First-principles data

crystal & space group & functional & result \\
\hline
diaspore-type gallium oxide hydroxide & - & r2SCAN & binding energy of a hydrogen-like donor 54.26 meV; orbital radius of a hydrogen-like donor 13.2 Å; static permittivity that screens a point charge 10.0 \\
Ba5Cd4Zn6O15 & C2/m & r2SCAN & binding energy of a hydrogen-like donor 2.47 meV; orbital radius of a hydrogen-like donor 62.7 Å; static permittivity that screens a point charge 49.2 \\
orthorhombic YGaGeO₅ & Pbam & r2SCAN & binding energy of a hydrogen-like donor 40.14 meV; orbital radius of a hydrogen-like donor 13.7 Å; static permittivity that screens a point charge 12.9 \\
tetragonal Ra₃Y₂O₅Se & P4/mmm & r2SCAN & binding energy of a hydrogen-like donor 4.12 meV; orbital radius of a hydrogen-like donor 39.6 Å; static permittivity that screens a point charge 44.6 \\
tetragonal NaLuO₂ & I4₁/amd & r2SCAN & binding energy of a hydrogen-like donor 22.91 meV; orbital radius of a hydrogen-like donor 17.2 Å; static permittivity that screens a point charge 18.2 \\
rhombohedral Sr₃SnSe₄ & R3̄m & r2SCAN+rVV10 & binding energy of a hydrogen-like donor 8.15 meV; orbital radius of a hydrogen-like donor 30.0 Å; static permittivity that screens a point charge 30.2 \\
α-lithium metagallate & - & r2SCAN & binding energy of a hydrogen-like donor 34.85 meV; orbital radius of a hydrogen-like donor 13.4 Å; static permittivity that screens a point charge 15.3 \\
monoclinic ZrSnO₄ & P2/c & r2SCAN & binding energy of a hydrogen-like donor 57.80 meV; orbital radius of a hydrogen-like donor 6.8 Å; static permittivity that screens a point charge 18.1 \\
orthorhombic indium oxide hydroxide & Pmn2₁ & r2SCAN & binding energy of a hydrogen-like donor 41.55 meV; orbital radius of a hydrogen-like donor 16.8 Å; static permittivity that screens a point charge 10.2 \\
orthorhombic Ca₂SnSe₃ & Imm2 & r2SCAN & binding energy of a hydrogen-like donor 2.58 meV; orbital radius of a hydrogen-like donor 52.7 Å; binding energy of a hydrogen-like acceptor 5.67 meV; orbital radius of a hydrogen-like acceptor 21.5 Å; static permittivity that screens a point charge 54.9 \\
rhombohedral KYO₂ & R3̄m & r2SCAN & binding energy of a hydrogen-like donor 103.39 meV; orbital radius of a hydrogen-like donor 5.7 Å; static permittivity that screens a point charge 12.8 \\
cubic Cd₄P₂Cl₃ & Pa3̄ & r2SCAN+rVV10 & binding energy of a hydrogen-like donor 56.17 meV; orbital radius of a hydrogen-like donor 11.9 Å; static permittivity that screens a point charge 11.1 \\
bixbyite diindium trioxide & - & r2SCAN & binding energy of a hydrogen-like donor 28.75 meV; orbital radius of a hydrogen-like donor 23.6 Å; static permittivity that screens a point charge 10.5 \\
orthorhombic Zn₂CO₄ & Pnma & r2SCAN & binding energy of a hydrogen-like donor 50.01 meV; orbital radius of a hydrogen-like donor 11.7 Å; static permittivity that screens a point charge 12.4 \\
monoclinic LuSbO₄ & P2/c & r2SCAN & binding energy of a hydrogen-like donor 37.92 meV; orbital radius of a hydrogen-like donor 13.5 Å; static permittivity that screens a point charge 14.0 \\
K2NiF4-type dibarium stannate & - & r2SCAN+rVV10 & binding energy of a hydrogen-like donor 28.38 meV; orbital radius of a hydrogen-like donor 15.4 Å; static permittivity that screens a point charge 16.3 \\
orthorhombic GaAlO₃ & Pna2₁ & r2SCAN & binding energy of a hydrogen-like donor 38.50 meV; orbital radius of a hydrogen-like donor 14.7 Å; static permittivity that screens a point charge 12.6 \\
trigonal Mg₂Zn₅Ge₄TeO₁₈ & P3 & r2SCAN & binding energy of a hydrogen-like donor 28.92 meV; orbital radius of a hydrogen-like donor 19.1 Å; static permittivity that screens a point charge 13.0 \\
monoclinic Li₆SnGe₂O₉ & C2 & r2SCAN & binding energy of a hydrogen-like donor 48.31 meV; static permittivity that screens a point charge 14.3 \\
rock-salt zinc monoxide & Fm3̄m & r2SCAN & binding energy of a hydrogen-like donor 5.70 meV; orbital radius of a hydrogen-like donor 51.3 Å; static permittivity that screens a point charge 24.9 \\
rhombohedral PbSn(BO₃)₂ & R3̄ & r2SCAN & binding energy of a hydrogen-like donor 57.18 meV; orbital radius of a hydrogen-like donor 9.1 Å; static permittivity that screens a point charge 14.4 \\
trigonal GaZrSbO₆ & P312 & r2SCAN & binding energy of a hydrogen-like donor 49.36 meV; orbital radius of a hydrogen-like donor 7.6 Å; static permittivity that screens a point charge 19.0 \\
rhombohedral RbYO₂ & R3̄m & r2SCAN & binding energy of a hydrogen-like donor 74.68 meV; orbital radius of a hydrogen-like donor 7.1 Å; static permittivity that screens a point charge 13.8 \\
monoclinic bismuth orthoborate & Cc & r2SCAN+rVV10 & binding energy of a hydrogen-like donor 49.81 meV; orbital radius of a hydrogen-like donor 7.2 Å; static permittivity that screens a point charge 20.7 \\